When Hf6CN5 [R-3, no. 148] is calculated with DFT (r2SCAN), the DOS within ~0.4 eV of EF is 0.209 states/eV per atom.